dissociative (e,2e) ionization of gas-phase Zr(OH) to Zr⁺ and neutral OH by r²SCAN-D4//ωB97X-D3(BJ) (remark: not checked against measurements; an atom's spin-orbit lowering may be too small) → thermodynamic energy threshold E_thr at 0 K 11.54 eV